Simulation summary

| crystal | space group | theory | effective hole mass parallel to a [mₑ] | c-axis hole mass mh,c [mₑ] | hole mass along the b-axis [mₑ] |
|---|---|---|---|---|---|
| Ca2BN2Cl | Pnma, No. 62 | DFT (r2SCAN) | 1.6 | 5.7 | 6.9 |